Within HSE06, MgNiO2 (space group P4/mmm) (temperature: 300) (remark: without scattering by spins) is found to have a lattice contribution to the thermal conductivity at 300 K, maximum over all directions (Boltzmann transport, HSE06) of 44.41 W m⁻¹ K⁻¹, a directionally averaged lattice thermal conductivity κ_L of the isotopically pure crystal at 300 K from the HSE06 phonon BTE of 45.53 W m⁻¹ K⁻¹, a κ_lat (a axis, 300 K, HSE06 BTE) of 44.41 W m⁻¹ K⁻¹, a b-axis lattice thermal conductivity at 300 K (HSE06, phonon BTE) of 44.41 W m⁻¹ K⁻¹ and a lattice thermal cond. κ_latt ∥ c (T = 300 K, HSE06, Boltzmann eq.) of 40.93 W m⁻¹ K⁻¹.
Within HSE06, ScCuZnP2 (space group P3m1) (temperature: 300) is found to have a lattice contribution to the thermal conductivity at 300 K, maximum over all directions (Boltzmann transport, HSE06) of 4.83 W m⁻¹ K⁻¹, a directionally averaged lattice thermal conductivity κ_L of the isotopically pure crystal at 300 K from the HSE06 phonon BTE of 4.30 W m⁻¹ K⁻¹, a 4-phonon scattering normalised by total scattering for heat-transporting modes at 300 K (phonon Boltzmann equation, HSE06 hybrid DFT) of 13.5 %, a mean free path above which phonons carry half of the heat at 300 K (Boltzmann transport, HSE06) of 29.2 nm, a κ_lat (a axis, 300 K, HSE06 BTE) of 4.83 W m⁻¹ K⁻¹ and a b-axis lattice thermal conductivity at 300 K (HSE06, phonon BTE) of 4.83 W m⁻¹ K⁻¹.
Be4MoO7 (space group P6_3mc) (temperature: 300) was studied in HSE06, where its lattice contribution to the thermal conductivity at 300 K, maximum over all directions (Boltzmann transport, HSE06) equals 29.17 W m⁻¹ K⁻¹, its directionally averaged lattice thermal conductivity κ_L of the isotopically pure crystal at 300 K from the HSE06 phonon BTE equals 28.25 W m⁻¹ K⁻¹, its 4-phonon scattering normalised by total scattering for heat-transporting modes at 300 K (phonon Boltzmann equation, HSE06 hybrid DFT) equals 2.6 %, its mean free path above which phonons carry half of the heat at 300 K (Boltzmann transport, HSE06) equals 130.0 nm, its κ_lat (a axis, 300 K, HSE06 BTE) equals 25.97 W m⁻¹ K⁻¹ and its b-axis lattice thermal conductivity at 300 K (HSE06, phonon BTE) equals 25.97 W m⁻¹ K⁻¹.
Within HSE06, LiPtAsO5 (space group P-1) (temperature: 300) is found to have a lattice contribution to the thermal conductivity at 300 K, maximum over all directions (Boltzmann transport, HSE06) of 50.42 W m⁻¹ K⁻¹, a directionally averaged lattice thermal conductivity κ_L of the isotopically pure crystal at 300 K from the HSE06 phonon BTE of 27.65 W m⁻¹ K⁻¹, a 4-phonon scattering normalised by total scattering for heat-transporting modes at 300 K (phonon Boltzmann equation, HSE06 hybrid DFT) of 4.0 %, a mean free path above which phonons carry half of the heat at 300 K (Boltzmann transport, HSE06) of 92.3 nm, a κ_lat (a axis, 300 K, HSE06 BTE) of 50.36 W m⁻¹ K⁻¹ and a b-axis lattice thermal conductivity at 300 K (HSE06, phonon BTE) of 31.88 W m⁻¹ K⁻¹.
Within HSE06, Zr2Ta2O9 (space group P2/m) (temperature: 300, grain: 20) is found to have a lattice contribution to the thermal conductivity at 300 K, maximum over all directions (Boltzmann transport, HSE06) of 12.80 W m⁻¹ K⁻¹, a directionally averaged lattice thermal conductivity κ_L of the isotopically pure crystal at 300 K from the HSE06 phonon BTE of 8.95 W m⁻¹ K⁻¹, a 4-phonon scattering normalised by total scattering for heat-transporting modes at 300 K (phonon Boltzmann equation, HSE06 hybrid DFT) of 11.0 %, a mean free path above which phonons carry half of the heat at 300 K (Boltzmann transport, HSE06) of 17.3 nm, a κ_lat (a axis, 300 K, HSE06 BTE) of 12.80 W m⁻¹ K⁻¹ and a b-axis lattice thermal conductivity at 300 K (HSE06, phonon BTE) of 10.76 W m⁻¹ K⁻¹.
Within HSE06, LaBiO4 (space group C2/c) (temperature: 300) is found to have a lattice contribution to the thermal conductivity at 300 K, maximum over all directions (Boltzmann transport, HSE06) of 2.88 W m⁻¹ K⁻¹, a directionally averaged lattice thermal conductivity κ_L of the isotopically pure crystal at 300 K from the HSE06 phonon BTE of 2.46 W m⁻¹ K⁻¹, a 4-phonon scattering normalised by total scattering for heat-transporting modes at 300 K (phonon Boltzmann equation, HSE06 hybrid DFT) of 10.1 %, a mean free path above which phonons carry half of the heat at 300 K (Boltzmann transport, HSE06) of 9.7 nm, a κ_lat (a axis, 300 K, HSE06 BTE) of 2.86 W m⁻¹ K⁻¹ and a b-axis lattice thermal conductivity at 300 K (HSE06, phonon BTE) of 2.11 W m⁻¹ K⁻¹.
KNaCaSiS4 (space group P2_1) (temperature: 300) was studied in HSE06, where its lattice contribution to the thermal conductivity at 300 K, maximum over all directions (Boltzmann transport, HSE06) equals 0.81 W m⁻¹ K⁻¹, its directionally averaged lattice thermal conductivity κ_L of the isotopically pure crystal at 300 K from the HSE06 phonon BTE equals 0.65 W m⁻¹ K⁻¹, its 4-phonon scattering normalised by total scattering for heat-transporting modes at 300 K (phonon Boltzmann equation, HSE06 hybrid DFT) equals 17.9 %, its mean free path above which phonons carry half of the heat at 300 K (Boltzmann transport, HSE06) equals 5.6 nm, its κ_lat (a axis, 300 K, HSE06 BTE) equals 0.81 W m⁻¹ K⁻¹ and its b-axis lattice thermal conductivity at 300 K (HSE06, phonon BTE) equals 0.46 W m⁻¹ K⁻¹.
Within HSE06, Si4C4O (space group P-3m1) (temperature: 300) is found to have a lattice contribution to the thermal conductivity at 300 K, maximum over all directions (Boltzmann transport, HSE06) of 246.43 W m⁻¹ K⁻¹, a directionally averaged lattice thermal conductivity κ_L of the isotopically pure crystal at 300 K from the HSE06 phonon BTE of 228.86 W m⁻¹ K⁻¹, a 4-phonon scattering normalised by total scattering for heat-transporting modes at 300 K (phonon Boltzmann equation, HSE06 hybrid DFT) of 6.6 %, a mean free path above which phonons carry half of the heat at 300 K (Boltzmann transport, HSE06) of 287.7 nm, a κ_lat (a axis, 300 K, HSE06 BTE) of 246.43 W m⁻¹ K⁻¹ and a b-axis lattice thermal conductivity at 300 K (HSE06, phonon BTE) of 246.43 W m⁻¹ K⁻¹.